Simulation summary

CrRh6Pd in P4/mmm, tetragonal was studied in DFT (LDA), where its computed energy gap equals 0.00 eV. Within HISS, Bi3SbTe6 in P21/m, monoclinic is found to have a computed energy gap of 1.10 eV. MgZn2S3(100) surface in Cmc21, orthorhombic (5.8 Å slab) was studied in TASK, where its computed energy gap equals 4.84 eV. Within DFT (LDA), Sc2InN3(001) surface in Cmcm, orthorhombic (9.1 Å slab) is found to have a computed energy gap of 1.49 eV.